First-principles data

Compound	Space group	Case	Functional	Remark	Result
non-crystalline Si₃N₄ with 4.3 surface NH₂ and 4.3 surface NH per square nanometer	-	(cyclopentadienyl)tris(dimethylamido)hafnium adsorbed on a full inhibitor layer of methanesulfonic acid (bound by MeSO3H + NH2* → CH3SO3* + NH3; 3.4 per nm²), at a gas pressure of 10 Pa, in a 1.16 nm² simulation cell	transition-state theory on HSE06-D3(BJ)//r2SCAN+rVV10	not checked against measurements; one patch of a glass that a learned potential made; the slab has a lower form; with estimated vibrations	log₁₀ of the equilibrium fractional surface coverage of the undissociated molecule at 250 °C, reactions excluded -7.7
(2×2)-O/Ru(0001) with 1/4 ML of O at hcp sites	-	reaction MoO2Cl2 → MoO2Cl* + Cl* (dissociative adsorption), 1.01 nm² slab cell	transition-state theory on rev-vdW-DF2//r2SCAN+rVV10	r2SCAN+rVV10 missed its lab check on barriers; a barrierless path may exist; the path was followed in a higher electronic state	log₁₀ of the first-order rate constant for reaction from the adsorbed state, in s⁻¹, at 100 °C 9.1; log₁₀ of the first-order rate constant for reaction from the adsorbed state, in s⁻¹, at 200 °C 9.9; log₁₀ of the first-order rate constant for reaction from the adsorbed state, in s⁻¹, at 300 °C 10.5; log₁₀ of the first-order rate constant for reaction from the adsorbed state, in s⁻¹, at 400 °C 10.8
gas-phase reaction Pt(C₂H₄)(CO)₂⁻ → Pt(C₂H₄)(CO)⁻ + CO	-	-	ωB97M-V//ωB97X-D3(BJ)	not checked against measurements	E_diss at 0 K 0.95 eV
CuAu-ordered Ga₀.₅Al₀.₅As	-	Ru at the Al position (RuAl), chemically ordered alloy	HSE	less sure for a partly filled d or f shell	(+/0) charge transition level above the VBM 0.81 eV; donor ionization energy (+/0) 1.03 eV; acceptor ionization energy (0/-) 1.28 eV; (0/-) charge transition level below the CBM 0.56 eV
indium zinc oxide (amorphous, 1 In per 1 Zn)	-	O atom (bonded to 1 In and 3 Zn; 3.82 Å from the defect) at interstitial H (charge +1; as a hydroxyl; nearest metals Zn at 2.2 Å, Zn at 2.4 Å, Zn at 2.5 Å, In at 2.6 Å and In at 2.7 Å)	r²SCAN	not checked against measurements; a learned potential made the glass; includes a lasting rearrangement of the glass; without the cell's charged background, about 0.2 eV higher per unit of positive charge; with the core hole its sign may differ	initial-state contribution to the O 1s binding energy shift from the average over O atoms in the defect-free film 0.34 eV; initial-state contribution to the O 1s binding energy shift, referenced to the same atom with no defect present 0.12 eV
free-standing (011) slab of monoclinic (P21/c) HfO₂ with 8 cation layers	-	surface loading of 3 H₂O for every 37 Å² of each face	r2SCAN+rVV10	not checked against measurements	average surface M–O_3c bond length 2.07 Å; Bader partial charge averaged over surface oxygen atoms bridging 3 cations -1.30 e; ⟨dM–OH⟩ for 1-coordinate surface OH 2.09 Å; net Bader charge averaged over surface OH units each bonded to 1 metal ion -0.70 e; mean bond distance from surface OH to its 2 neighbouring cations 2.14 Å; Bader group charge averaged over surface OH species with 2-fold cation coordination -0.69 e
an isolated pair of neutral Ni and Pt atoms	-	lowest electronic state found, head-on collision, by centre-of-mass energy	scalar-relativistic ωB97M-V	not checked against measurements	minimum approach distance at an energy of 300 eV 0.868 Å; minimum approach distance at an energy of 1000 eV 0.654 Å; minimum approach distance at an energy of 3000 eV 0.4801 Å
monoclinic (P21/c) ZrO2 with Ba on 3.12% of the cation sites and compensating vacancies on 1.56% of the O sites	-	clamped to the polar phase's (001) plane at -2% biaxial strain, in its own lowest orientation, one quasi-random Zr31BaO63 cell	r²SCAN	not checked against measurements	⟨ε^S⟩, static relative permittivity 19.5; static ε^S33 in the film frame, long axis along the normal and twofold axis in the plane 16.9; ε∞ (mean) 4.87; lowest principal static dielectric constant at constant strain 16.5; second-largest principal static permittivity at constant strain 20.9; highest principal static relative permittivity at constant strain 21.2
wurtzite GaN	P6₃mc	Si at the N position (SiN), spin state with total moment 1 μB for defect charge +2 and 2 μB for defect charge +1, metastable form of the defect at charge +2	DD-r2SCAN	one charge is never the lowest (negative U); the same atoms are lower as another defect; such values missed their lab check	vertical photoluminescence energy for electron capture at charge +2 2.47 eV; vertical optical ionization energy, electron to the conduction band, initial charge state +1 3.49 eV; vertical emission energy for radiative hole capture at charge state +1 0.20 eV; optical ionization energy (vertical) for hole detrapping from charge +2 1.22 eV
an isolated pair of neutral B and Rh atoms	-	lowest electronic state found	scalar-relativistic r2SCAN	-	E_HOMO at R = 0.125 Å -3.92 eV; E_HOMO at R = 0.15 Å -3.88 eV; E_HOMO at R = 0.2 Å -3.76 eV; E_HOMO at R = 0.25 Å -4.25 eV; E_HOMO at R = 0.3 Å -4.50 eV; E_HOMO at R = 0.35 Å -4.37 eV
CdTe	F4̄3m	interstitial lithium at an intrinsic stacking fault on the (111) plane, q = +1	r²SCAN	-	Bader charge of Li at the lowest-energy site in the fault 0.90 e; dNN(Li), lowest-energy fault site 2.884 Å; Bader charge on Li in the bulk-like region far from the fault 0.89 e; dNN(Li) far from the fault 2.829 Å
α-cristobalite SiO₂(101) surface with a single-silanol density of 4.9 nm⁻²	-	reaction O-Hf(C5H5)(OH)2* + H2O → O-Hf(OH)3* + CpH (co-reactant's ligand exchange; following O-H* + HfCp(NMe2)3 → O-Hf(C5H5)(NMe2)2* + HNMe2 and then O-Hf(C5H5)(NMe2)2* + H2O → O-Hf(C5H5)(NMe2)(OH)* + HNMe2 and then O-Hf(C5H5)(NMe2)(OH)* + H2O → O-Hf(C5H5)(OH)2* + HNMe2; the grafted Hf is bonded to one O of the surface), 1.63 nm² slab cell	r2SCAN+rVV10	-	change in activation energy on including ZPE, with the adsorbed state as the initial state -0.17 eV; zero-point energy correction to the transition-state energy relative to the separated reactants -0.06 eV; ΔZPE_ads before reaction 0.11 eV; change in zero-point energy from the separated reactants to the separated products -0.02 eV
InGaZnO₄	P2/m	pair made of an O self-interstitial and Hf at the In position (Oᵢ–Hf_In), Ga/Zn row ordering, q = +2, S = 1/2, In site with 6 O neighbors at 2.19 Å on average, near-Cs symmetry	DD-PBE0 on HSE06 geometries	-	sum of Ga atomic spin populations 0.00 electrons; sum of Hf atomic spin populations -0.01 electrons; sum of In atomic spin populations 0.01 electrons; sum of O atomic spin populations 1.00 electrons; sum of Zn atomic spin populations 0.00 electrons
CCCCC* dissociation into CCCC* and C* on Rh(211)	-	-	rev-vdW-DF2	-	C–C distance at the transition state (breaking bond) 1.98 Å; TS imaginary mode frequency with a frozen slab (absolute value) 569 cm⁻¹; net atomic Bader charges summed over the adsorbate in the transition state -1.27 e; zero-point vibrational energy correction to the forward reaction barrier -0.08 eV
first transition state in the aqueous cleavage of the Si-Si bond of Si(OH)3-SiH3 (a cluster model of silicon) by water (helped by F⁻)	-	3 further explicit waters, etchant at 1 mol/L, associative path; at this point: Si-O forms	ωB97M-V/SMD//B3LYP-D4	-	Wiberg bond order between the central Si and the leaving Si 0.90; IAO partial charge of the central Si 1.53 e; leaving Si atom charge (IAO) 0.29 e; WBI(Si–O, forming) 0.21
polar o-phase ZrO₂ with Ge on 6.25% of cation sites, the dopants occupying neighbouring cation planes one after another, perpendicular to the Pca2_1 c axis	-	unclamped Zr₃₀Ge₂O₆₄ supercell, homogeneous polarization inversion that interconverts the polar and nonpolar layers	LDA	not checked against measurements	energy barrier for polarization reversal 9.0 meV per formula unit; ΔE between final and initial polarization states, E_final − E_initial, with dopants kept on their original sites -13.9 meV per formula unit; Ps = ΔP/2 along the c axis 48.2 μC cm⁻²
the aqueous cleavage of the Si-Ge bond of SiH3-GeH3 (a cluster model of SiGe) by HF	-	3 further explicit waters, etchant at 1 mol/L, associative path	ωB97M-V/SMD//B3LYP-D4	this method missed its lab check	reactant complex (RC) electronic energy relative to infinitely separated reactants -16.2 kJ mol⁻¹; electronic energy ΔE of transition state 1 (2 hydrogen transfers and Si–F bond formation) referenced to the free reactants 32.7 kJ mol⁻¹; electronic energy of the intermediate adduct with respect to the isolated reactants 28.3 kJ mol⁻¹; electronic energy of TS2 (Si–Ge bond cleavage and 2 H transfers) relative to separated reactants 56.8 kJ mol⁻¹; electronic energy of the post-reaction complex with respect to the separated reactants -89.0 kJ mol⁻¹
Si segregated at the Σ5 (210)[001] symmetric tilt grain boundary in bcc Mo	-	one impurity atom per 0.89 nm²	RPBE	the same calculation in r2SCAN missed its lab check	segregation energy at the most stable site, relative to a substitutional site in bulk Mo (negative = favorable segregation) -1.35 eV
H₃O⁺-assisted cleavage of the Si–O bond by H₃PO₄ in water for the Si(OH)F₂-OSiH₃ cluster model of SiO₂	-	3 additional explicit water molecules, 1 M preassociated etchant, associative pathway	PBE0-D3(BJ)/SMD//B3LYP-D4	this method missed its lab check; the change with temperature is unreliable	log10 of the pseudo-first-order Eyring rate constant per bond in s⁻¹ at 80 °C and 1 mol/L preassociated etchant 3.1; log10 of the pseudo-first-order Eyring rate constant per bond in s⁻¹ at 160 °C and 1 mol/L preassociated etchant 3.1
non-crystalline HfO₂ layer over a non-crystalline InGaZn₄O₇ underlayer	-	added N atom (bonded to 1 N at 1.51 Å, 1 Ga at 1.86 Å, 1 Zn at 1.99 Å and 1 Hf at 2.09 Å; 0.5 Å into the amorphous InGaZn4O7 from the interface) at an O vacancy with 2 N in place of 2 O beside it (charge +2; 0.8 Å into the amorphous InGaZn4O7 from the interface) in a stack	HSE06 ΔSCF	atoms' shifts narrowly missed their lab check; one small model of the interface; includes a wider rearrangement of the stack; atoms move off their sites	N 1s photoelectron binding energy Eb (from the a-InGaZn₄O₇ valence-band top, scale anchored to one experimental line) 395.49 eV
2H-MoTe₂	P6₃/mmc	P at the Mo position (PMo)	HSE	-	shortest P–Te bond length, q = +1 2.60 Å; displacement of P from the lattice site in charge state +1 1.10 Å; shortest P–Te bond length, q = 0 2.60 Å; displacement of P from the lattice site in charge state 0 1.06 Å; shortest P–Te bond length, q = -1 2.60 Å; displacement of P from the lattice site in charge state -1 1.04 Å
aqueous [NbO(C3H2O4)(OH)2(H2O)]⁻	-	distorted octahedral, singlet, ligand bound by 2 carboxyl O; ligand, in any protonation state: malonate	ωB97M-V/SMD//B3LYP-D4 with no outer waters	-	intrinsic atomic orbital partial charge on niobium 1.81 e; intrinsic atomic orbital charge on the malonate ligand -1.35 e; IAO fragment charge of coordinated H2O 0.11 e; IAO charge per coordinated OH group (avg.) -0.44 e; intrinsic atomic orbital (IAO) partial charge of the oxo ligand -0.69 e; IAO partial charge of the most positively charged hydrogen atom 0.430 e
Ir(111)-(2×2) with 0.25 ML of O in fcc sites	-	Cl atom (in a molecule with no bond to the surface; bonded to 2 F) of intact adsorbed ClF3, surface concentration Γ = 0.98 nm⁻²	r2SCAN ΔSCF on r2SCAN+rVV10 geometries	not checked against measurements; partly dissociated, with a bond stretched by over 18%; at best metastable, as a reacted form is lower	initial-state contribution to ΔCEBE(Cl 2p3/2) w.r.t. Cl bonded to 3 F in an isolated ClF₃ molecule, with the work function φ of the adsorbate-free slab added -0.54 eV
ZrO₂ (polar orthorhombic, No. 29) doped with La on 3.12% of cation sites and F on 1.56% of anion sites	-	zero pressure, one Zr₃₁LaO₆₃F SQS	LDA	-	⟨ε^S⟩, static relative permittivity 24.9; long-axis (a) static dielectric constant, strain-clamped 21.4; κ along b (static, fixed strain) 27.0; εcc(0) at fixed strain, c being the polar axis 26.2